Calculated properties

## gas-phase dissociative electron attachment e⁻ + Ru(EtCp)(CO)2 → Ru(CO)2⁻ + EtCp
ωB97M-V//ωB97X-D3(BJ) results
remark: not checked against measurements
thermochemical reaction threshold ΔE(0 K): 2.99 eV

## gas-phase ion-pair formation e⁻ + Mo(NtBu)2Me2 → Mo(NtBu)2Me⁺ + CH3⁻ + e⁻
PBE0-D3(BJ)//ωB97X-D3(BJ) results
remark: not checked against measurements
thermochemical reaction threshold ΔE(0 K): 9.41 eV

## gas-phase dissociative electron attachment e⁻ + TaMe5 → TaMe4⁻ + CH3
PBE0-D3(BJ)//ωB97X-D3(BJ) results
remark: not checked against measurements
thermochemical reaction threshold ΔE(0 K): 2.18 eV

## gas-phase ion-pair formation e⁻ + BF3(py) → BF2(py)⁺ + F⁻ + e⁻, py: pyridine
ωB97M-V//ωB97X-D3(BJ) results
remark: not checked against measurements
thermochemical reaction threshold ΔE(0 K): 8.37 eV

## gas-phase ion-pair formation e⁻ + SiEt(OMe)2 → SiEt(OMe)⁺ + OCH3⁻ + e⁻
ωB97M-V//ωB97X-D3(BJ) results
remark: not checked against measurements
thermochemical reaction threshold ΔE(0 K): 9.47 eV

## gas-phase dissociative ionization e⁻ + IrCp(N2) → Ir(N2)⁺ + Cp + 2 e⁻
B2GP-PLYP-D3(BJ)//ωB97X-D3(BJ) results
remark: not checked against measurements
thermochemical reaction threshold ΔE(0 K): 12.01 eV

## dissociative electron attachment to gas-phase ReO2H yielding ReO2⁻ + H
PBE0-D3(BJ)//ωB97X-D3(BJ) results
remark: not checked against measurements; a ground state's spin is unsure
thermochemical reaction threshold ΔE(0 K): 0.85 eV

## the gas-phase dissociative electron attachment e⁻ + GaF → Ga + F⁻
ωB97M-V//ωB97X-D3(BJ) results
remark: not checked against measurements
thermochemical reaction threshold ΔE(0 K): 2.63 eV

## fragmentation of gaseous Si(OH)4 into Si(OH)3 and OH⁻ upon electron capture
CCSD(T)//ωB97X-D3(BJ) results
remark: not checked against measurements
thermochemical reaction threshold ΔE(0 K): 4.14 eV

## the gas-phase ion-pair formation e⁻ + SnCl(OH)2 → SnCl(OH)⁺ + OH⁻ + e⁻
B2GP-PLYP-D3(BJ)//ωB97X-D3(BJ) results
remark: not checked against measurements
thermochemical reaction threshold ΔE(0 K): 9.75 eV

## the gas-phase dissociative ionization e⁻ + CoHCl2 → CoCl2 + H⁺ + 2 e⁻
r2SCAN-D4//ωB97X-D3(BJ) results
remark: not checked against measurements
thermochemical reaction threshold ΔE(0 K): 15.17 eV

## the gas-phase dissociative electron attachment e⁻ + CHBr3 → CHBr2⁻ + Br
PBE0-D3(BJ)//ωB97X-D3(BJ) results
remark: not checked against measurements
thermochemical reaction threshold ΔE(0 K): 0.95 eV

## dissociative electron attachment to gas-phase SbO2Cl yielding SbOCl⁻ + O
CCSD(T)//ωB97X-D3(BJ) results
remark: not checked against measurements
thermochemical reaction threshold ΔE(0 K): 0.43 eV

## the gas-phase dissociative ionization e⁻ + GaEt2Cl → GaEt2 + Cl⁺ + 2 e⁻
r2SCAN-D4//ωB97X-D3(BJ) results
remark: not checked against measurements
thermochemical reaction threshold ΔE(0 K): 17.72 eV

## dissociative electron attachment to gas-phase CHClBr yielding CHBr⁻ + Cl
ωB97M-V//ωB97X-D3(BJ) results
remark: not checked against measurements
thermochemical reaction threshold ΔE(0 K): 2.23 eV

## the gas-phase ion-pair formation e⁻ + Mo(CO)4(PF3) → Mo(CO)3(PF3)⁻ + CO⁺ + e⁻
PBE0-D3(BJ)//ωB97X-D3(BJ) results
remark: not checked against measurements
thermochemical reaction threshold ΔE(0 K): 13.85 eV